Computed values

## W3Mo5 [Im-3m], Fe substituting for Mo (next to 8 Mo), 1 in 20
r²SCAN results
density of electronic states g(E) within roughly 0.4 eV on either side of the Fermi level: 0.522 states/eV per atom
spin polarization near E$_F$: 4.89 %
maximum spin magnetic moment on a single atom: 3.048 μB